With DFT-PBEsol, we obtain for a (110) film of YSc2Ni3 (about 9 Å thick, with Ti for the outermost Sc) an electron work function of 3.5 eV.
With WC, we obtain for indium at the antimony position ($\mathrm{In_{Sb}}$) in Hf$_3$Ti$_7$Ga$_3$Sb$_3$ [P$\bar{6}$2m, hexagonal] (1 in 6) (remark: doubtful: it includes the strain energy of another functional's geometry) a substitutional energy of 1.3 eV.
With hybrid DFT (HSE06), we obtain for a neutral Pd vacancy (site 3 of 3) in Pd5Ag [P4/mmm] (54-atom cell) a density of electronic states g(E) within roughly 0.4 eV on either side of the Fermi level of 0.925 states/eV per atom.
With HSE12, we obtain for the (101) surface of Sr$_4$SnP [P4/mmm, tetragonal] (4.4 Å film) an electron work function of 2.2 eV.